First-principles data

Zr3WRu2Si3 (Amm2), +1.5% biaxial strain in the (100) plane, other dimensions held by DFT-PBE -> calculated E_g 0.00 eV